## β-silicon nitride (P63/m), Ta interstitial (Ta_i), total spin moment of 1 μB in the 0 charge state and 0 μB in the -1 charge state, with a metastable structure in the -1 charge state
r2SCAN results
remark: one charge is never the lowest (negative U); such values missed their lab check
PL band width W(0 K) for hole capture by the -1 state: 0.50 eV

## V_O near the a-SiO2/β-Ga2O3(-201) interface, 6.1 Å into the β-Ga2O3 from interface 1, total charge 0, reaction: the O vacancy + H2 → 2 H on its cations
r2SCAN+rVV10 results
remark: one path at one site in one model; the H2 is bound to the site; the start is hardly a minimum; not checked against measurements
forward energy barrier: 0.02 eV
energy of the final state relative to the initial state: -1.61 eV

## (-111) facet of monoclinic HfO2 hydroxylated to 2.3 terminal and 2.3 bridging OH sites per nm², band of the Hf-F stretch of F bonded to Hf and W (mixed with the antisymmetric W-F stretch of F bonded to Hf and W; skeletal bend at W bonded to five F and two O; the lower in wavenumber of 2 such; one mode per cell) at the reacting site after the step O-H* + WF6 → O-WF5* + HF, 1.3 nm² surface cell
r2SCAN+rVV10 results
remark: other bonds also changed, which the equation doesn't show; the product may have lower forms
average length of the stretching bonds: 2.114 Å
Cartesian spring constant between the bonded atoms along the internuclear axis: 6.1 eV/Å²
participation of the named motion in the band: 47 %

## amorphous In-Ga-Zn-O (In:Ga:Zn = 2:3:1), O atom (bonded to 2 Ga and 1 Zn; 2.88 Å from the defect) at an O vacancy holding two H (charge 0; as two H on metals; the missing O was bonded to 1 In and 2 Ga; nearest metals In at 1.9 Å, Ga at 2.0 Å, Ga at 2.5 Å, Ga at 3.2 Å and Ga at 3.6 Å)
LAK on r2SCAN geometries results
remark: such values missed their lab check; a learned potential made the glass; includes a lasting rearrangement of the glass
oxygen-17 quadrupolar coupling C_Q: 4.78 MHz

## NbAs (I41md), cleavage on the (001) plane, NbAs-type structure, cut between atomic planes 1.97 Å apart, with Nb outermost on one side and As on the other
r2SCAN results
remark: not checked against measurements; r2SCAN probably overstates the clean faces' magnetism
unrelaxed work of separation (both surfaces combined): 4.14 J m⁻²
theoretical cohesive strength for rigid-block separation: 29.2 GPa
opening displacement at peak traction: 0.6 Å
rigid separation energy per cut bond: 1.55 eV

## GeSe2 with an amorphous structure, reaction Ge-Se + NH3 → Ge-NH2 + H-Se of one molecule with one Ge-Se bond, for cleavage of one 2.37 Å bond selected for a low transition-state energy, where the attacked Ge has 4 Se neighbors and the departing Se has 2 Ge neighbors, with an Ge–Se–Ge angle of 101°
r2SCAN+rVV10 results
remark: a learned potential made the glass
ZPE correction to the energy of the reactant complex (relative to the isolated molecule and pristine glass): 0.11 eV
zero-point energy correction to the reaction energy (relative to the free gas and the empty glass): -0.03 eV

## interstitial Ir atom in organosilicate glass (SiCOH) with a single methyl group per Si, charge q = 0, average of all cells
HSE06 on r2SCAN geometries results
remark: not checked against measurements; the glass is a bond-switching model; a saddle is unconfirmed
migration energy barrier to a distance of 10 Å, referenced to the lowest site: 2.36 eV

## molybdenum mononitride (Pnma), C diffusing interstitially, in its stable configuration C displaces N and occupies its site, at the highest-energy transition state for 3D diffusion, C coordinated by 2 N and 3 Mo
r2SCAN results
shortest C-N interatomic distance: 1.80 Å
shortest C-Mo interatomic distance: 1.83 Å
d(C–nearest ideal Mo site): 1.31 Å
jump length of C: 2.59 Å

## formation of NiCl* and Cl* from NiCl2* on the Ni/Si-terminated NiSi(111) slab with H preadsorbed at an areal density of 2.6 nm⁻², supercell area of 1.16 nm²
rev-vdW-DF2 results
remark: the layer rearranges into a higher form than its reference, and a lower one may exist
Ni-Cl bond length in the transition state (breaking bond): 3.16 Å
modulus of the imaginary harmonic frequency of the transition structure on a rigid slab: 92 cm-1
net Bader charge on the adsorbate in the activated complex: -1.21 e
ZPE difference between transition state and initial state: -0.01 eV

## polar orthorhombic (Pca21) Hf0.5Zr0.5O2 with Sr on 3.12% of the cation sites and compensating vacancies on 1.56% of the O sites, (111) film at -1% biaxial strain, one quasi-random Zr16Hf15SrO63 cell, uniform polarization reversal with the polar and spacer layers swapping roles
r2SCAN+rVV10 results
volume per cation at the transition state: 33.69 Å^3
calculated bandgap energy (at the transition state): 4.27 eV

## bare MgO(100), ordered monolayer of the sulfonic acid C12H26O3S (R-SO3H → RSO3* + H*, R = dodecyl, H* on a surface anion), 4.55 molecules per nm², 2 per cell
r2SCAN+rVV10 on rev-vdW-DF2 geometries results
remark: this kind of calculation missed its lab check; such changes were mostly too negative
ΔΦ (vacuum level shift, no band bending): 1.43 eV

## interstitial C in the subsurface of Al-terminated Al3Ta(110), 1.4 C nm⁻², minimum-energy site for 2.15 Å ≤ depth ≤ 5 Å
BEEF-vdW on rescaled rev-vdW-DF2 geometries results
remark: the same calculation in rev-vdW-DF2 missed its lab check on pure metals
energy change on absorbing C from CH4(g) and releasing 2 H2(g) (negative if energetically favourable): 2.49 eV
energy relative to adsorbed C: -0.27 eV

## glassy Ga2O3, O atom (bonded to 3 Ga at 1.80 to 1.96 Å), pristine, quenched model 5
HSE06 on r2SCAN geometries results
remark: such values missed their lab check; a learned potential made the glass
oxygen-17 quadrupolar coupling C_Q: 5.70 MHz

## diamond (carbon), Cd at a substitutional site (CdC), charge -1, spin 1/2, about C3v symmetry, nucleus: C with 4 C at 1.52 to 1.55 Å, 2.29 Å from the atom with the most spin, mean of 3 alike
r2SCAN on HSE06 geometries results
remark: in a test radical the isotropic part was over 25% off the all-electron value
A_iso(¹³C): 36.1 MHz
dipolar part of the ¹³C hyperfine interaction, (A∥ − A_iso)/2: 4.54 MHz

## the reaction HCOOH* → CHOH* + O* on Rh(111) precovered with 2.5 Me-amd per nm², 1.57 nm² cell, Me-amd: N,N'-dimethylacetamidinate
rev-vdW-DF2 results
remark: not checked against measurements
ΔrE for separately adsorbed species: 0.19 eV

## zinc-blende gallium(III) arsenide (F-43m), pair made of a N-on-As substitution and an As vacancy (NAs–VAs), total spin moment of 1 μB in the 0 charge state and 0 μB in the -1 charge state, with a metastable structure in the 0 charge state
r2SCAN results
remark: one charge is never the lowest (negative U); one vibration describes it poorly; such barriers missed their lab check, and real ones can be far lower
classical barrier to electron trapping by the defect in charge state 0, from configuration-coordinate curves: 0.01 eV